WTaSe3Te [#156], +3% biaxial strain in the (0001) plane, other dimensions held; rVV10; theoretical band gap 0.00 eV